CeIr2B2 (Fddd) by r2SCAN → maximum local magnetic moment 0.96 μB, saturation magnetisation μ_0M_s 0.17 T, absolute spin polarisation at the Fermi level 29 %